{"compound": "thermal ALD of Mo₅Si₃ on Si-terminated Mo₅Si₃(110) using MoF₆, Si₂Cl₆ and H₂ in sequence", "system": "doses: 10 Pa for 2 s then 100 Pa for 10 s then 100 Pa for 10 s, with 5 s purges", "method": "a mean-field microkinetic model on rev-vdW-DF2 (worse than guessing on published processes)", "remark": "this model missed its lab check; saturation is unsure, as dense layers rebuild the surface; no growth of Mo5Si3; that may be false, as this functional puts deposition too far uphill", "net Mo growth per cycle (100 °C) [atoms/nm²]": 0.00, "net Si growth per cycle (100 °C) [atoms/nm²]": 0.00, "net Mo growth per cycle (200 °C) [atoms/nm²]": 0.00, "net Si growth per cycle (200 °C) [atoms/nm²]": 0.00, "net Mo growth per cycle (300 °C) [atoms/nm²]": 0.00, "net Si growth per cycle (300 °C) [atoms/nm²]": 0.00}
{"compound": "thermal ALD of Mo2N on Mo/N-terminated β-Mo2N(001) from Mo(C6H6)2, then (CH3)3CNH2", "system": "doses: 10 Pa for 2 s then 100 Pa for 10 s, with 5 s purges", "method": "a mean-field microkinetic model on r2SCAN+rVV10//rev-vdW-DF2 (worse than guessing on published processes)", "remark": "this model missed its lab check; the model lacks some of a nitride's states, so a lack of growth may be false; the model has no sink for the precursor's carbon, so any that stays limits growth; no growth of Mo2N, with solid C favoured; that may be false, as this functional puts deposition too far uphill; the lack of growth may be false, as a ligand can't leave in the model", "net Mo growth per cycle (200 °C) [atoms/nm²]": 0.00, "net N growth per cycle (200 °C) [atoms/nm²]": 0.00}
{"compound": "thermal ALD of MoSi₂ on Si-terminated hexagonal MoSi₂(101̄1) from MoO₂Br₂, then SiHCl₃, then H₂", "system": "doses: 10 Pa for 2 s then 100 Pa for 10 s then 100 Pa for 10 s, with 5 s purges", "method": "a mean-field microkinetic model on rev-vdW-DF2 (worse than guessing on published processes)", "remark": "this model missed its lab check; some by-products' volatility is assumed; saturation is unsure, as dense layers rebuild the surface; no growth of MoSi2, with solid SiO2 favoured; that may be false, as this functional puts deposition too far uphill; not yet steady", "net Mo growth per cycle (300 °C) [atoms/nm²]": 0.00, "net Si growth per cycle (300 °C) [atoms/nm²]": 0.0051, "net Mo growth per cycle (400 °C) [atoms/nm²]": 0.00, "net Si growth per cycle (400 °C) [atoms/nm²]": -0.0060}
{"compound": "thermal ALD of Mo on Mo(110) from MoH2Cp2, then NH3, then H2", "system": "doses: 10 Pa for 2 s then 100 Pa for 10 s then 100 Pa for 10 s, with 5 s purges", "method": "a mean-field microkinetic model on r2SCAN+rVV10//rev-vdW-DF2 (worse than guessing on published processes)", "remark": "this model missed its lab check; the precursor already loosens a ligand as it lands; the model has no sink for the precursor's carbon, so any that stays limits growth; no growth of Mo, with solid MoC favoured; that may be false, as this functional puts deposition too far uphill", "net Mo growth per cycle (200 °C) [atoms/nm²]": 0.00}